First-principles data

Q: What does DFT (r2SCAN) give for Ca3Ni4As4 (space group Immm, no. 71)?
A: The Ca 3d partial density of states at the Fermi level per eV per Ca atom is 0.23, the Ni 3d partial density of states at the Fermi level per eV per Ni atom is 0.77, the As 4s partial density of states at the Fermi level per eV per As atom is 0.028 and the As 4p partial density of states at the Fermi level per eV per As atom is 0.39.

Task: estimate the DFT (r2SCAN) result for Sc6Ni2Pt (space group Immm, no. 71).
Answer: N(E_F) 0.95 per eV per atom

Q: What does r2SCAN+U give for Na4CuTeO6 (space group C2/c, no. 15)?
A: The μ_0M_s is 0.083 T.

Task: estimate the r2SCAN+rVV10 result for C18H18S4 (space group P21/c, no. 14).
Answer: electron effective mass along the b axis 6.5 mₑ, electron effective mass in a direction tilted 7 degrees from the perpendicular to the ab plane 11 mₑ and effective electron mass at 7° to the a direction 17 mₑ